crystal & space group & case & theory & remark & result \\
\hline
Si(100)-(2×1), with one H on each dimer atom & - & band of the antisymmetric N-C stretch of CH2 bonded to C and N (mixed with the rock of CH3 bonded to C; rock of CH2 bonded to C and N; 6 modes per cell) at the reacting site after the step Si-H* + Hf(NEt2)4 → Si-Hf(NEt2)3* + HNEt2, 1.2 nm² cell & r2SCAN+rVV10 & the product may have lower forms & harmonic wavenumber (intensity-weighted mean) 1184 cm-1; harmonic wavenumber with D in place of H 1117 cm-1 \\
amorphous InGaZnO₄ with 6.9 OH/nm² & - & band of the O-H stretch of OH bonded to Ga and In (one mode per cell) at the reacting site before the step O-H* + O-HfCl3* → (O)2HfCl2* + HCl (earlier: HfCl4 binds at O-H and loses Cl as HCl), simulation cell of 1.2 nm² & rev-vdW-DF2 & such values missed their lab check in r2SCAN+rVV10; one small patch, and a learned potential made the glass & harmonic wavenumber 3644 cm-1 \\
wurtzite AlN & P6₃mc & N–Ge complex (Nᵢ–Ge_Al), charge +1, Cs symmetry, local vibrational mode: the only one, mainly a stretch of N-N & DFT (r2SCAN) & - & harmonic wavenumber 1279 cm-1; harmonic wavenumber (¹⁵N in place of ¹⁴N at the defect's N) 1258 cm-1; harmonic wavenumber (¹⁵N in place of ¹⁴N at an N 1.35 Å from the defect's N) 1257 cm-1 \\
hydroxylated α-cristobalite SiO₂(101) (single silanols, 4.9 OH/nm²) & - & band of the C-C stretch of CH3 bonded to C (mixed with the C-C stretch of CH bonded to two C and Ru; the higher in wavenumber of 2 such; one mode per cell) at the reacting site after the step O-H* + Ru(EtCp)(dmpd) → O-Ru(dmpd)* + EtCpH (dmpd = 2,4-dimethylpentadienyl), simulation cell of 1.6 nm² & DFT (PBEsol) & such values missed their lab check in r2SCAN+rVV10; the product may have lower forms & harmonic wavenumber 1275 cm-1 \\
clean W(110) surface & - & band of the Mo-Cl stretch of Cl bonded to Mo and W (mixed with the Mo-Cl stretch of Cl bonded to Mo and two W; one mode per cell) at the reacting site before the step MoCl3* → MoCl2* + Cl* (earlier: MoCl5 dissociates at its bond to Cl, then the fragment gives Cl to the face), simulation cell of 1.1 nm² & DFT (PBEsol) & such values missed their lab check in r2SCAN+rVV10; one Cl had left the Mo atom beforehand, which the equation doesn't show & harmonic wavenumber 310 cm-1 \\
hydroxylated monoclinic HfO2(-111), with 2.3 terminal OH and 2.3 bridging OH per nm² & - & band of the Hf-O stretch of OH bonded to Hf (one mode per cell) at the reacting site after the step O-H* + RuCp2 → O-Ru(C5H5)* + CpH, 1.3 nm² cell & r2SCAN+rVV10 & such values missed their lab check in r2SCAN+rVV10; the product may have lower forms; less sure, as it couples to atoms that were held & harmonic wavenumber 554 cm-1 \\
bare Ir(111) & - & band of the antisymmetric C-H stretch of CH3 bonded to Ir (2 modes per cell) at the reacting site before the step Me* → CH2* + H* (earlier: Me is adsorbed alone), 1.0 nm² cell & DFT (PBEsol) & such values missed their lab check in r2SCAN+rVV10 & harmonic wavenumber (intensity-weighted mean) 3041 cm-1 \\
(10-10) face of beta-Si₃N₄ carrying 4.5 NH₂ sites and 4.5 NH sites per nm² & - & band of the Si-N stretch of NH2 bonded to Hf and Si (mixed with the wag of NH2 bonded to Si; 2 modes per cell) at the reacting site after the step N-H* + Hf(NMe2)4 → N-Hf(NMe2)3* + HNMe2, simulation cell of 1.3 nm² & r2SCAN+rVV10 & such values missed their lab check in r2SCAN+rVV10; the product may have lower forms & harmonic wavenumber (intensity-weighted mean) 757 cm-1 \\
Ge(100)-p(2×2) (clean, buckled dimers) & - & band of the Ge-N stretch of N bonded to two C and Ge (the higher in wavenumber of 2 such; one mode per cell) at the reacting site after the step Hf(NEtMe)4 → Hf(NEtMe)3* + NEtMe*, simulation cell of 1.3 nm² & r2SCAN+rVV10 & the product may have lower forms & harmonic wavenumber 557 cm-1; harmonic wavenumber with D in place of H 488 cm-1 \\
α-Al₂O₃ & R-3c & Cl–C complex (Cl_O–C_Al), charge +1, C1 symmetry, local vibrational mode: the highest of 3, mainly a stretch of O-C & RPBE at r2SCAN's lattice & its lab check passed, but had no case like this & harmonic wavenumber 1137 cm-1 \\
clean Mo(110) surface & - & band of the antisymmetric stretch of H bonded to Mo and Si (mixed with the symmetric stretch of H bonded to Mo and Si; one mode per cell) at the reacting site before the step SiH2* → SiH* + H* (earlier: SiH4 dissociates at its bond to H, then the fragment gives H to the face), simulation cell of 1.1 nm² & r2SCAN+rVV10 & such values missed their lab check in r2SCAN+rVV10 & harmonic wavenumber 1046 cm-1; harmonic wavenumber with D in place of H 752 cm-1 \\
4H-SiC & - & B–B complex (B_Si–B_Si), 4H polytype, charge -1, C1 symmetry, local vibrational mode: the 5th highest of 5, mostly of atoms other than the defect's B and B, in a phonon gap & DFT (r2SCAN) & its lab check passed, but had no case like this & harmonic wavenumber 652 cm-1; harmonic wavenumber (¹⁰B in place of ¹¹B at both of the defect's B) 655 cm-1; harmonic wavenumber (¹³C in place of ¹²C at a C 1.81 Å from the defect's B) 646 cm-1 \\
clean Ru(0001) surface & - & band of the symmetric Ru-Si stretch of SiH bonded to three Ru (one mode per cell) at the reacting site after the step SiH3* → SiH2* + H* (earlier: SiH4 dissociates at its bond to H), simulation cell of 1.0 nm² & rev-vdW-DF2 & such values missed their lab check in r2SCAN+rVV10; other bonds also changed, which the equation doesn't show; the product may have lower forms & harmonic wavenumber 416 cm-1 \\
zinc-blende InP & F-43m & Si on In's site next to a vacancy of P, charge 0, Cs symmetry, local vibrational mode: the 3rd highest of 6 & HSE06 at r2SCAN's lattice & may lie within the host's longitudinal optical band & harmonic wavenumber (64-site cell, one k-point) 356 cm-1 \\
cubic Cu₂O (copper oxide) & Pn-3m & H–Cl complex (Hᵢ–Cl_O), charge 0, C1 symmetry, local vibrational mode: the 2nd highest of 3 & DFT (r2SCAN) & the structure may be metastable in r2SCAN; may depend on the cell's size and k-points & harmonic wavenumber 1378 cm-1; harmonic wavenumber (D in place of the defect's H) 982 cm-1 \\
cubic Y2O3 & Ia-3 & Si on Y's site next to Zr on Y's site, charge 0, C1 symmetry, local vibrational mode: the 3rd highest of 3 & HSE06 at r2SCAN's lattice & its lab check passed, but had no case like this & harmonic wavenumber 710 cm-1 \\